{"compound": "Cd2SCl2", "space_group": "P-3m1", "method": "r2SCAN+D4", "mass density [g/cm^3]": 4.72}
{"compound": "Ba-Cd-In compound Ba2CdIn", "space_group": "Fm-3m", "method": "DFT-LDA", "mass density [g/cm^3]": 6.08, "DOS at the Fermi level [per eV per atom]": 0.70}